Relaxed structures from a DFT study of Ga on As's site near the interface of Al2O3 on cation-terminated In0.5Ga0.5As(001)

They can include metastable forms and reference structures, such as a clean host or a free molecule. Learned potentials proposed many of the starting structures, and made any amorphous part.

A periodic cell (Al58As47Ga29H2In28O98, charge +2), relaxed in r2SCAN:
262
Lattice="11.849 0 0 0 11.7451 0 0.4268 0.5867 31.418" pbc="T T T"
In 6.528 5.636 0.015
In 0.478 0.119 0.056
Ga 9.098 3.145 0.107
Ga 2.671 3.323 0.247
O 7.887 10.602 0.154
In 11.446 6.591 0.277
In 6.136 0.057 0.48
Ga 2.905 9.155 0.841
Ga 8.983 9.273 0.859
As 4.395 4.738 1.514
As 7.659 1.808 1.661
As 10.262 4.706 1.667
As 7.54 7.459 1.741
As 1.696 1.659 1.821
As 1.558 7.454 1.827
As 10.565 10.777 1.882
As 4.419 10.607 2.002
In 0.046 3.192 3.104
In 5.925 3.252 3.066
Ga 9.027 0.35 3.211
Ga 3.11 6.065 3.179
Ga 8.881 6.058 3.235
In 5.994 8.936 3.268
In 0.083 9.096 3.302
Ga 3.006 0.323 3.385
As 1.693 4.602 4.612
As 7.643 10.508 4.6
As 4.466 1.77 4.705
As 10.314 1.813 4.709
As 7.524 4.604 4.685
As 10.299 7.549 4.663
As 4.34 7.563 4.728
As 1.688 10.517 4.786
In 6.038 0.201 6.094
In 11.88 0.268 6.141
Ga 3.034 3.182 6.125
In 0.088 6.079 6.078
Ga 8.952 9.041 6.106
Ga 8.915 3.193 6.162
In 5.975 6.1 6.153
Ga 3.024 9.041 6.206
As 1.666 1.717 7.603
As 7.589 1.675 7.618
As 4.381 4.623 7.62
As 10.316 4.647 7.597
As 1.647 7.537 7.611
As 7.583 7.588 7.605
As 4.426 10.513 7.612
As 10.296 10.503 7.6
Ga 3.033 0.231 9.025
Ga 3.018 6.079 9.05
Ga 8.953 6.109 9.04
In 11.862 8.989 9.036
Ga 8.945 0.21 9.072
In 5.972 3.134 9.057
In 11.884 3.15 9.063
In 5.981 9.028 9.087
As 1.641 10.48 10.445
As 4.38 1.673 10.548
As 1.638 4.639 10.531
As 7.589 4.619 10.507
As 4.386 7.505 10.542
As 10.311 1.67 10.562
As 10.31 7.516 10.566
As 7.581 10.491 10.558
Ga 2.967 3.139 11.934
Ga 2.974 9.008 11.875
In 6.013 0.245 12.013
Ga 8.951 3.181 11.98
In 6.01 6.052 12.008
In 11.917 6.055 12.049
Ga 8.912 8.973 11.977
In 11.917 11.89 11.963
As 4.354 10.416 13.331
As 1.649 1.662 13.425
As 10.306 10.405 13.413
As 7.572 1.783 13.486
As 4.361 4.532 13.496
As 10.312 4.597 13.542
As 7.606 7.489 13.516
As 1.577 7.672 13.506
Ga 3.296 6.383 14.595
In 5.909 8.983 14.829
Ga 3.011 11.857 14.756
Ga 8.934 11.916 14.753
In 11.689 2.856 14.906
In 5.997 3.205 15.08
Ga 9.042 6.119 15.062
In 11.661 8.932 15.11
As 7.529 10.522 16.137
As 1.548 10.589 16.247
As 4.637 1.259 16.274
As 10.228 1.349 16.491
As 7.702 4.54 16.543
As 4.441 7.45 16.454
As 10.412 7.316 16.756
Ga 1.332 3.583 16.89
Ga 2.885 9.032 17.516
Ga 8.82 9.021 17.52
In 6.523 6.446 17.832
In 0.351 0.362 18.034
Ga 8.932 2.809 17.979
In 2.015 5.762 18.094
In 6.514 11.926 18.079
Ga 3.544 1.946 18.21
O 1.562 7.803 18.186
O 7.338 8.234 18.443
O 1.618 2.275 18.467
O 7.903 1.522 18.945
H 9.816 3.64 18.938
O 3.291 10.009 18.934
O 4.433 3.333 19.029
O 8.755 10.243 19.074
O 3.515 6.043 19.564
O 4.011 0.88 19.67
O 0.898 4.72 19.744
Al 0.883 8.323 19.696
O 5.92 10.581 19.722
O 6.164 5.85 19.832
O 11.31 9.309 19.808
Al 7.274 9.402 19.805
Al 4.729 4.814 19.864
O 11.7 11.767 19.99
Al 1.222 3.035 20.111
Al 10.164 10.724 20.14
Al 4.122 10.886 20.13
O 11.842 7.117 20.671
Al 8.04 1.508 20.779
Al 4.443 2.305 20.779
O 11.528 2.571 20.788
O 2.274 8.348 20.833
O 6.315 2.231 20.95
O 9.622 0.574 21.105
O 2.658 2.98 21.133
Al 3.18 6.893 21.061
Al 0.5 5.577 21.227
O 7.194 8.304 21.224
Al 6.278 6.761 21.399
O 8.607 3.149 21.501
O 4.81 4.062 21.465
Al 10.903 8.47 21.466
O 9.511 9.694 21.476
Al 11.47 0.915 21.665
O 3.255 10.64 21.752
Al 10.341 3.34 21.931
Al 6.812 3.717 21.98
O 2.179 5.711 21.968
O 4.632 6.978 21.993
O 7.409 11.952 21.953
O 4.379 1.153 22.233
O 10.972 4.984 22.182
O 1.308 0.967 22.388
O 6.985 5.482 22.398
Al 2.174 9.299 22.36
Al 3.083 4.153 22.494
O 9.842 7.481 22.508
O 0.354 9.17 22.499
Al 8.44 8.652 22.569
Al 6.058 1.078 22.693
Al 9.029 11.52 22.831
Al 2.898 12.065 22.873
O 10.9 11.501 23.035
O 11.069 2.352 23.211
O 6.575 2.713 23.408
Al 10.289 6.088 23.482
O 1.622 3.813 23.615
O 2.884 8.136 23.552
O 4.181 4.803 23.743
O 8.565 10.031 23.745
Al 1.113 2.101 23.804
Al 11.873 10.32 23.838
Al 3.827 6.611 23.883
O 7.598 7.751 23.873
O 8.888 1.224 23.95
O 1.881 10.425 24.003
Al 7.277 6.053 24.099
O 8.976 5.235 24.251
O 6.242 0.474 24.424
O 2.84 1.339 24.367
O 11.772 6.417 24.411
Al 7.393 1.798 24.659
O 5.328 6.868 24.748
Al 1.194 5.172 24.751
Al 10.359 1.718 24.904
Al 2.446 9.032 25.033
O 12.134 1.474 25.224
Al 8.197 8.985 25.157
O 11.063 9.615 25.224
Al 5.089 4.627 25.262
O 6.837 4.809 25.269
O 2.639 6.023 25.254
O 6.392 9.581 25.435
O 9.505 7.618 25.567
Al 8.587 4.18 25.719
Al 11.433 7.829 25.699
O 10.293 3.402 25.758
Al 3.724 1.479 25.91
Al 5.435 8.199 25.935
Al 6.115 11.249 25.906
O 4.679 3.023 25.981
O 7.885 2.564 26.106
O 1.285 8.373 26.155
O 3.758 8.81 26.157
O 9.78 0.538 26.276
O 1.075 4.346 26.316
O 4.598 11.823 26.563
O 8.632 9.745 26.734
Al 10.32 10.549 26.715
Al 0.767 1.087 26.851
O 4.565 5.37 26.89
Al 2.657 5.143 27.038
O 11.19 6.609 27.038
O 2.422 1.522 27.139
Al 11.451 3.709 27.099
Al 9.422 6.686 27.067
O 6.644 7.484 27.075
O 12.124 11.21 27.059
O 6.975 12.099 27.234
O 8.787 5.066 27.264
Al 8.5 1.3 27.394
Al 2.632 8.148 27.55
Al 4.892 3.683 27.755
O 11.572 2.108 27.865
O 1.956 6.508 27.968
Al 5.653 6.347 28.107
Al 7.677 8.856 28.064
O 3.139 3.845 28.218
O 10.86 9.474 28.214
O 4.223 7.604 28.321
Al 12.15 6.246 28.446
O 6.098 9.72 28.443
Al 5.442 12.142 28.389
O 4.94 2.121 28.497
O 6.317 4.629 28.454
O 8.907 7.484 28.485
O 8.87 2.688 28.558
Al 0.395 10.448 28.619
Al 8.061 4.238 28.727
O 11.786 4.535 28.69
O 1.995 9.559 28.652
Al 3.105 1.985 28.781
O 9.262 12.066 28.83
Al 10.57 1.457 29.23
O 3.737 11.931 29.168
Al 5.213 8.576 29.414
Al 10.035 8.497 29.477
O 8.477 9.52 29.546
O 6.185 7.113 29.738
O 11.475 7.214 29.681
O 11.772 11.807 29.71
Al 3.045 10.489 29.754
Al 8.104 11.177 29.811
O 1.733 2.165 29.922
O 6.543 12.04 29.851
Al 0.651 3.569 30.035
O 8.338 4.762 30.443
O 10.909 2.709 30.577
O 4.183 9.373 30.566
H 4.13 3.259 30.689
O 1.502 4.681 31.085
O 10.479 8.808 31.204
O 2.134 10.767 31.231

A periodic cell (Al58As47Ga29H2In28O98, charge +2), relaxed in r2SCAN:
262
Lattice="11.849 0 0 0 11.7451 0 0.4268 0.5867 31.418" pbc="T T T"
In 6.525 5.651 0.006
In 0.494 0.117 0.06
Ga 9.096 3.153 0.109
O 7.874 10.595 0.17
Ga 2.678 3.345 0.256
In 11.447 6.594 0.287
In 6.129 0.063 0.487
Ga 2.908 9.154 0.833
Ga 8.982 9.276 0.871
As 4.385 4.772 1.51
As 7.643 1.826 1.656
As 10.244 4.722 1.669
As 7.52 7.475 1.737
As 1.682 1.68 1.817
As 1.547 7.474 1.834
As 10.555 10.799 1.877
As 4.396 10.628 1.998
In 11.876 3.209 3.099
In 5.907 3.278 3.058
Ga 9.011 0.374 3.205
Ga 3.093 6.089 3.183
Ga 8.859 6.081 3.232
In 5.974 8.959 3.258
In 0.069 9.122 3.3
Ga 2.981 0.346 3.382
As 1.664 4.63 4.603
As 7.613 10.542 4.587
As 4.43 1.81 4.689
As 10.285 1.848 4.705
As 7.493 4.64 4.679
As 4.317 7.598 4.723
As 10.268 7.585 4.651
As 1.66 10.552 4.787
In 5.996 0.239 6.068
In 11.85 0.308 6.139
Ga 3.002 3.221 6.123
In 11.901 6.108 6.06
Ga 8.922 9.082 6.093
Ga 8.883 3.234 6.154
In 5.949 6.141 6.152
Ga 2.997 9.076 6.2
As 7.525 1.73 7.586
As 1.627 1.765 7.599
As 4.34 4.678 7.612
As 10.27 4.702 7.591
As 1.605 7.572 7.585
As 7.55 7.642 7.598
As 4.39 10.562 7.596
As 10.247 10.555 7.586
Ga 2.993 0.275 9.015
Ga 8.869 0.271 9.033
In 5.931 3.195 9.047
Ga 2.97 6.133 9.041
Ga 8.915 6.173 9.044
In 11.818 9.025 8.997
In 11.843 3.21 9.052
In 5.954 9.097 9.076
As 1.578 10.521 10.407
As 4.343 1.725 10.527
As 10.205 1.75 10.499
As 1.591 4.698 10.522
As 7.532 4.693 10.505
As 4.327 7.6 10.511
As 10.271 7.596 10.566
As 7.538 10.563 10.563
In 11.759 11.905 11.841
Ga 2.881 3.141 11.907
Ga 2.926 9.096 11.869
In 5.969 0.321 12.019
Ga 8.901 3.262 11.978
In 11.878 6.128 12.041
In 5.946 6.164 11.973
Ga 8.874 9.055 11.991
As 1.412 1.693 13.266
As 4.253 10.555 13.335
As 4.32 4.58 13.432
As 7.55 1.848 13.496
As 10.26 4.685 13.521
As 7.536 7.592 13.507
As 1.574 7.722 13.496
As 10.261 10.481 13.453
Ga 3.294 6.42 14.582
Ga 2.772 11.981 14.664
Ga 8.973 0.324 14.816
In 5.795 9.075 14.784
In 11.774 3.11 14.942
In 6.027 3.35 15.046
Ga 9.001 6.211 15.025
In 11.712 9.027 15.104
As 3.953 1.958 15.988
As 7.385 10.685 16.078
Ga 2.099 3.658 16.232
As 1.592 10.606 16.341
As 4.499 7.472 16.418
As 10.309 1.549 16.501
As 7.715 4.63 16.567
As 10.374 7.436 16.687
Ga 8.767 9.124 17.395
Ga 2.944 8.967 17.554
In 6.572 6.541 17.893
In 0.369 0.465 18.029
Ga 8.996 2.945 18.034
In 2.023 5.6 18.028
O 1.589 7.704 18.146
Ga 3.586 1.757 18.275
In 6.99 11.723 18.383
O 1.724 2.039 18.609
O 7.56 8.238 18.57
O 8.824 10.442 18.905
O 8.035 1.63 19.048
H 9.797 3.833 19.013
O 3.676 9.753 18.957
O 4.484 3.186 19.069
O 3.517 5.931 19.52
Al 0.835 8.21 19.626
O 4.23 0.72 19.665
O 0.928 4.631 19.683
Al 4.744 4.714 19.83
O 6.158 5.788 19.826
O 11.305 9.268 19.806
O 6.192 10.486 19.935
Al 7.606 9.314 20.027
O 11.71 11.736 19.98
Al 1.269 2.94 20.085
Al 10.198 10.727 20.084
Al 4.337 10.737 20.177
O 11.768 7.013 20.581
Al 4.496 2.226 20.779
O 11.557 2.535 20.81
O 2.214 8.257 20.781
Al 8.091 1.535 20.872
O 6.355 2.2 21.009
Al 3.147 6.807 20.995
O 9.629 0.503 21.128
O 2.694 2.899 21.145
Al 0.489 5.493 21.161
O 9.239 9.479 21.157
O 7.133 8.153 21.32
Al 6.213 6.659 21.407
Al 10.854 8.372 21.381
O 4.833 4.018 21.464
O 8.641 3.135 21.592
Al 11.494 0.861 21.653
O 3.3 10.542 21.736
O 2.149 5.632 21.919
Al 10.383 3.301 21.968
Al 6.795 3.691 22.031
O 4.567 6.893 21.979
O 7.447 11.978 22.038
O 4.4 1.08 22.242
O 10.992 4.95 22.194
Al 2.15 9.223 22.303
O 1.321 0.893 22.393
O 6.961 5.443 22.442
O 12.147 9.095 22.44
Al 3.091 4.096 22.476
O 9.845 7.452 22.515
Al 8.397 8.542 22.587
Al 6.063 1.061 22.747
Al 9.028 11.552 22.895
Al 2.913 11.975 22.86
O 10.888 11.411 22.983
O 11.091 2.289 23.233
O 6.563 2.696 23.466
Al 10.302 6.055 23.495
O 2.854 8.07 23.513
O 1.644 3.752 23.623
O 4.183 4.752 23.737
O 8.639 9.967 23.671
Al 1.144 2.036 23.81
Al 3.833 6.566 23.846
Al 11.861 10.239 23.797
O 1.863 10.351 23.942
O 8.909 1.218 24.017
O 7.631 7.717 23.953
Al 7.25 6.033 24.134
O 8.975 5.225 24.269
O 2.858 1.248 24.372
O 11.784 6.381 24.42
O 6.259 12.2 24.471
Al 7.395 1.787 24.713
Al 1.21 5.13 24.74
O 5.347 6.849 24.695
Al 10.386 1.724 24.953
Al 2.455 8.976 24.991
O 12.156 1.456 25.245
O 2.651 5.995 25.235
Al 8.254 8.974 25.158
O 11.083 9.597 25.226
Al 5.088 4.562 25.252
O 6.833 4.779 25.296
O 6.434 9.575 25.418
O 9.55 7.611 25.584
Al 8.598 4.176 25.737
Al 11.456 7.799 25.706
O 10.313 3.405 25.775
Al 3.733 1.429 25.919
Al 5.468 8.183 25.882
Al 6.137 11.221 25.948
O 4.685 2.975 25.989
O 7.906 2.562 26.145
O 1.305 8.352 26.144
O 3.782 8.78 26.106
O 9.808 0.535 26.314
O 1.094 4.327 26.319
O 4.616 11.791 26.6
O 8.659 9.749 26.727
Al 10.356 10.541 26.724
Al 0.782 1.076 26.874
O 4.575 5.348 26.866
Al 2.67 5.132 27.03
O 6.657 7.474 27.048
Al 11.473 3.709 27.116
O 11.215 6.59 27.053
Al 9.45 6.677 27.079
O 12.147 11.196 27.068
O 2.439 1.506 27.151
O 8.798 5.066 27.277
O 6.995 12.097 27.256
Al 8.518 1.298 27.429
Al 2.653 8.14 27.528
Al 4.903 3.672 27.757
O 11.585 2.105 27.878
O 1.977 6.501 27.96
Al 5.663 6.342 28.083
Al 7.69 8.854 28.055
O 3.152 3.84 28.219
O 10.875 9.472 28.225
O 4.237 7.599 28.299
O 6.322 4.627 28.45
O 6.107 9.714 28.42
Al 5.448 12.14 28.405
O 4.954 2.119 28.515
Al 12.177 6.244 28.463
O 8.919 7.487 28.483
O 8.883 2.693 28.582
O 2.018 9.55 28.637
Al 0.415 10.439 28.63
Al 8.065 4.24 28.735
O 11.806 4.534 28.703
Al 3.117 1.986 28.793
O 9.271 12.073 28.867
O 3.744 11.933 29.186
Al 10.588 1.456 29.251
Al 5.222 8.572 29.396
Al 10.041 8.5 29.484
O 8.48 9.522 29.54
O 6.2 7.114 29.714
O 11.492 7.221 29.687
Al 3.058 10.481 29.748
O 11.791 11.805 29.712
Al 8.107 11.174 29.827
O 1.742 2.17 29.929
O 6.542 12.026 29.863
Al 0.661 3.572 30.053
O 8.338 4.774 30.445
O 10.919 2.713 30.592
O 4.197 9.366 30.558
H 4.133 3.27 30.7
O 1.508 4.698 31.09
O 10.473 8.807 31.211
O 2.131 10.752 31.217

A periodic cell (Al58As47Ga29H2In28O98, charge +2), relaxed in r2SCAN:
262
Lattice="11.849 0 0 0 11.7451 0 0.4268 0.5867 31.418" pbc="T T T"
In 0.477 0.128 0.041
In 6.538 5.628 0.008
Ga 9.107 3.143 0.099
O 7.875 10.602 0.146
Ga 2.663 3.322 0.227
In 11.456 6.595 0.271
In 6.133 0.069 0.465
Ga 2.915 9.173 0.844
Ga 8.98 9.281 0.837
As 4.39 4.74 1.517
As 7.659 1.818 1.658
As 10.263 4.718 1.664
As 7.536 7.469 1.739
As 1.689 1.677 1.832
As 1.562 7.47 1.828
As 10.562 10.786 1.883
As 4.425 10.627 2.009
In 0.042 3.217 3.107
In 5.932 3.269 3.066
Ga 9.028 0.371 3.204
Ga 3.118 6.086 3.174
Ga 8.885 6.076 3.228
In 6.003 8.957 3.267
In 0.093 9.114 3.3
Ga 3.009 0.341 3.384
As 1.698 4.63 4.612
As 7.65 10.534 4.602
As 4.468 1.792 4.703
As 10.317 1.832 4.707
As 7.53 4.625 4.683
As 4.345 7.581 4.725
As 10.3 7.573 4.659
As 1.693 10.539 4.788
In 6.047 0.235 6.097
In 11.887 0.297 6.143
Ga 3.039 3.21 6.122
In 0.096 6.117 6.081
Ga 8.963 9.074 6.104
Ga 8.923 3.22 6.162
In 5.983 6.126 6.153
Ga 3.034 9.066 6.206
As 1.676 1.749 7.59
As 7.603 1.708 7.614
As 4.384 4.652 7.608
As 10.332 4.673 7.584
As 1.658 7.573 7.613
As 7.595 7.618 7.586
As 4.436 10.537 7.599
As 10.309 10.53 7.591
Ga 3.053 0.275 9.012
Ga 8.975 6.155 9.024
In 11.878 9.041 9.05
Ga 8.96 0.24 9.069
In 5.974 3.167 9.051
In 11.909 3.194 9.065
Ga 3.015 6.097 9.055
In 5.997 9.063 9.08
As 1.666 10.543 10.434
As 4.406 1.686 10.527
As 10.334 1.7 10.533
As 1.658 4.658 10.542
As 7.612 4.656 10.455
As 4.4 7.536 10.506
As 10.325 7.557 10.545
As 7.598 10.523 10.544
Ga 3.006 9.06 11.845
Ga 3.015 3.152 11.945
Ga 8.939 3.198 11.935
In 6.035 0.273 12.026
In 6.052 6.113 11.968
In 11.925 6.104 12.049
Ga 8.939 9.024 11.979
In 11.939 11.955 11.982
As 4.369 10.449 13.322
As 4.455 4.568 13.393
As 1.637 7.716 13.428
As 10.332 10.462 13.41
As 1.681 1.708 13.456
As 7.608 1.806 13.474
As 10.283 4.613 13.457
As 7.618 7.544 13.491
Ga 3.156 6.228 14.617
In 5.936 9.041 14.844
Ga 3.015 11.859 14.789
Ga 9.008 11.997 14.798
In 11.753 3.019 14.928
Ga 9.027 6.109 15.008
In 5.989 3.218 15.053
In 11.72 8.952 15.055
Ga 1.559 4.788 15.826
As 7.576 10.588 16.15
As 4.623 1.292 16.276
As 4.44 7.459 16.335
As 1.567 10.568 16.276
As 10.344 1.483 16.498
As 7.695 4.553 16.517
As 10.437 7.309 16.657
Ga 2.885 8.946 17.527
Ga 8.837 9.007 17.484
In 6.448 6.453 17.773
Ga 8.928 2.83 17.995
In 0.411 0.4 18.062
In 6.446 11.949 18.101
Ga 3.462 1.93 18.209
In 1.855 5.613 18.212
O 1.56 7.748 18.208
O 7.358 8.2 18.392
O 1.654 2.046 18.649
O 7.917 1.502 18.931
O 3.325 9.951 18.924
O 4.411 3.299 19.024
H 9.72 3.7 18.996
O 8.783 10.182 19.063
O 4.135 0.832 19.622
O 3.466 5.983 19.566
Al 0.894 8.278 19.709
O 5.946 10.527 19.712
O 0.891 4.625 19.835
Al 4.714 4.785 19.842
O 6.132 5.846 19.79
O 11.302 9.231 19.819
Al 7.292 9.352 19.768
O 11.696 11.686 19.994
Al 1.234 2.925 20.143
Al 10.173 10.66 20.131
Al 4.148 10.845 20.114
Al 4.469 2.272 20.747
O 11.876 7.061 20.704
Al 8.054 1.475 20.769
O 11.517 2.503 20.814
O 2.286 8.324 20.845
O 6.334 2.2 20.941
O 9.622 0.526 21.104
Al 3.184 6.864 21.053
O 2.686 2.934 21.166
O 7.212 8.261 21.199
Al 0.525 5.527 21.288
O 4.842 4.04 21.447
Al 6.28 6.728 21.366
O 8.616 3.112 21.509
Al 10.912 8.423 21.473
O 9.523 9.657 21.487
Al 11.468 0.842 21.637
O 3.257 10.624 21.744
Al 10.347 3.294 21.943
Al 6.813 3.689 21.962
O 2.209 5.692 22.01
O 4.64 6.955 21.985
O 7.414 11.926 21.956
O 4.393 1.133 22.219
O 10.979 4.939 22.211
O 1.3 0.933 22.384
O 7.001 5.458 22.374
Al 2.183 9.281 22.363
Al 3.107 4.111 22.497
O 9.841 7.442 22.515
O 0.358 9.138 22.508
Al 8.439 8.62 22.559
Al 6.066 1.06 22.681
Al 9.03 11.489 22.824
Al 2.908 12.062 22.849
O 10.901 11.477 23.045
O 11.069 2.344 23.251
O 6.582 2.696 23.401
Al 10.297 6.052 23.484
O 1.626 3.785 23.617
O 2.895 8.119 23.559
O 4.196 4.775 23.737
O 8.562 10.001 23.742
Al 1.095 2.076 23.794
Al 3.823 6.581 23.85
Al 11.877 10.293 23.837
O 7.588 7.724 23.872
O 8.89 1.191 23.96
O 1.879 10.396 24.013
Al 7.298 6.017 24.073
O 8.982 5.206 24.255
O 6.239 0.462 24.424
O 2.844 1.321 24.355
O 11.776 6.393 24.418
Al 7.395 1.782 24.65
Al 1.2 5.142 24.746
O 5.306 6.829 24.756
Al 10.363 1.696 24.903
Al 2.449 9.008 25.037
O 12.139 1.453 25.233
Al 8.193 8.962 25.151
O 11.065 9.594 25.231
Al 5.088 4.651 25.266
O 6.841 4.801 25.27
O 2.646 5.988 25.254
O 6.386 9.563 25.437
O 9.499 7.598 25.566
Al 8.583 4.159 25.721
Al 11.434 7.808 25.694
O 10.284 3.377 25.777
Al 3.725 1.478 25.894
Al 5.43 8.174 25.918
Al 6.112 11.236 25.9
O 4.67 3.032 25.986
O 7.875 2.544 26.109
O 1.287 8.351 26.163
O 3.758 8.79 26.172
O 9.784 0.521 26.288
O 1.07 4.332 26.321
O 4.602 11.825 26.566
O 8.628 9.724 26.734
Al 10.32 10.529 26.71
Al 0.771 1.07 26.853
O 4.563 5.369 26.911
Al 2.653 5.131 27.033
O 11.183 6.6 27.042
O 2.425 1.514 27.135
Al 11.45 3.69 27.098
Al 9.416 6.672 27.064
O 6.626 7.478 27.087
O 12.126 11.196 27.067
O 6.974 12.076 27.239
O 8.782 5.052 27.267
Al 8.497 1.283 27.388
Al 2.629 8.133 27.558
Al 4.889 3.679 27.754
O 11.584 2.096 27.88
O 1.954 6.492 27.974
Al 5.64 6.341 28.12
Al 7.671 8.842 28.062
O 3.132 3.836 28.225
O 10.855 9.464 28.22
Al 12.146 6.235 28.442
O 4.209 7.597 28.355
Al 5.435 12.139 28.376
O 4.939 2.119 28.504
O 6.315 4.622 28.469
O 8.901 7.468 28.486
O 6.105 9.716 28.466
O 8.877 2.674 28.564
Al 0.388 10.437 28.624
Al 8.06 4.226 28.723
O 11.775 4.525 28.691
O 1.987 9.547 28.669
Al 3.105 1.977 28.771
O 9.25 12.053 28.835
Al 10.552 1.452 29.225
O 3.731 11.925 29.165
Al 5.211 8.573 29.426
Al 10.03 8.484 29.473
O 8.473 9.503 29.554
O 11.47 7.201 29.683
O 11.761 11.8 29.718
O 6.183 7.109 29.751
Al 3.042 10.485 29.755
Al 8.083 11.16 29.796
O 6.531 12.039 29.849
O 1.745 2.162 29.937
Al 0.649 3.561 30.023
O 8.343 4.755 30.443
O 10.911 2.699 30.583
O 4.186 9.381 30.579
H 4.147 3.269 30.695
O 1.493 4.676 31.082
O 10.483 8.807 31.203
O 2.14 10.781 31.24
